First-principles data

TaO$_{2}$Br [Cmcm] / hybrid DFT (HSE06) / computed energy gap: 2.8 eV